According to DFT (r2SCAN), orthorhombic Ca-Ag-Ga compound Ca2Ag4Ga5 (No. 71) has a states at the Fermi level of 0.33 per eV per atom.